Computed values

Compound  Space group  Theory  Remark  Result
K3(BH4)(B12H12)  R3  G0W0@r²SCAN  -  calculated least direct gap by G0W0 with spin-orbit coupling 8.32 eV; calculated excess of the least direct gap over the band gap by G0W0 with spin-orbit coupling 0.00 eV
Sc3Mn2Co4Sb5  No. 81  DFT-r2SCAN  -  density 6.74 g/cm³; energy above competing phases 108 meV/atom; cohesive energy 4.05 eV/atom; states at Fermi level 0.52 per eV per atom
Tl7Fe2F11  No. 6  DFT-PBEsol  -  magnetic moment 0.00 μB/atom
Sr3YTi2O8  No. 99  DFT-r2SCAN  -  volume 13.3 Å³/atom
Cs2CuFeCl6  I4/mmm  DFT-r2SCAN  -  calculated least direct gap 0.45 eV
HoTl  No. 63  DFT-PBE  4f moments left out  magnetic moment 0.00 μB/atom
AgPb2BS4  No. 38  DFT-HSE06  -  calculated least direct gap 1.91 eV
Cr3SeCl7  P3m1  r²SCAN+rVV10  the magnetic order is undecided  largest atomic moment 2.77 μB; magnetisation 0.43 T; lead of parallel spins over the best other order 0.0 meV per magnetic atom